DFT results

AgCo$_7$Ge$_8$Te$_8$(001) [No. 1] by DFT (r2SCAN) -> specific surface energy 0.49 J m-2
Cu$_3$ZnMn$_2$Ge$_2$Se$_8$ [No. 81] by DFT (r2SCAN) -> rigidity modulus 21 GPa, modulus of elasticity 57 GPa